Simulation summary

Ni3Sn-type La3Al, (0001)-oriented surface, 13.4 Å film by LDA => WF 3.4 eV
orthorhombic Th2Al2C3 (#58), (010)-oriented surface, 17.3 Å film by optB86b-vdW => WF 3.3 eV
trigonal YCu2As2 (#164), (11-20)-oriented surface, 4.0 Å film by PBEsol => WF 4.4 eV
tetragonal LaCuCoP2 (#119), (100)-oriented surface, 5.9 Å film by HSEsol (remark: doubtful) => WF 3.9 eV
SrNiIn4 (Cmcm), (110) surface, 8.6 Å film by r2SCAN+rVV10 => WF 3.5 eV
tetragonal Fe5PtPd4 (#123), (101)-oriented surface, 10.6 Å film by HISS (remark: doubtful: the k-mesh, or the interpolation on it, may be too coarse) => WF 4.3 eV
orthorhombic Sr2PdAuIn4 (#38), (010)-oriented surface, 11.4 Å film by r2SCAN => WF 3.6 eV
NiNb2S4Se2, Sb substituting for S (next to 3 Nb) in a sheet, 1 in 12 by HSE06 (remark: doubtful) => WF 5.1 eV
HfV2B6 (P6/mmm), (10-10) surface, 13.7 Å film by r2SCAN => WF 5.3 eV
rhombohedral Mg4Ag3Sn (#166), (11-20)-oriented surface, 11.8 Å film by r2SCAN+D3(BJ)-ATM+SOC => WF 4.0 eV
trigonal Fe3Co2Ni (#156), (11-20)-oriented surface, 4.9 Å film by HSE06 (remark: not the ground state) => WF 4.2 eV
Mg2Pt4Pd2B, (101)-oriented slab, about 9 Å thick ({111} on the underlying cubic axes), with Ag for the outermost Mg by PBEsol => WF 5.3 eV